crystal & space group & theory & remark & energy relative to the ordered Cm structure [meV/atom] \\
\hline
WMoN2 & C2/c & DFT-PBEsol & doubtful: it includes the strain energy of another functional's geometry & 6.141 \\